DFT results

Compound & Space group & Case & Theory & Bond length d of the most stretched W–W pair at a tensile strain of 12.5% [Å] & Bond length d of the most stretched W–W pair at a tensile strain of 15% [Å] & Bond length d of the most stretched W–W pair at a tensile strain of 17.5% [Å] & Bond length d of the most stretched W–W pair at a tensile strain of 20% [Å] & Bond length d of the most stretched W–W pair at a tensile strain of 22.5% [Å] \\
\hline
wolfram & Pm3̄n & A15 structure, uniaxial tension along [111], all other stress components relaxed & r2SCAN & 3.002 & 3.035 & 3.066 & 3.099 & 3.134 \\